When the reaction H2O(g) → OH* + H* (dissociative adsorption) at two neighbouring top atoms (bare Si and bare Si) on H-terminated Si(111) except at the reaction site (1.15 nm² slab cell) is calculated with HSE06-D3(BJ)//r²SCAN+rVV10 (remark: not checked against measurements), the adsorption energy prior to reaction, negative for binding is -0.77 eV and the product energy referenced to the separated reactants is -2.80 eV.